TaIr2 intermetallic (space group Cmmm) / r2SCAN / interband ε2 at 0.5 eV 38 / interband ε2 at 0.75 eV 27 / interband ε2 at 1 eV 26 / interband ε2 at 1.25 eV 28 / interband ε2 at 1.5 eV 33 / interband ε2 at 2 eV 31